Calculated properties

We ran PBEsol on CaTcF6 [Fm-3m] and found that its total energy with respect to the P312 structure is -21.63 meV atom⁻¹.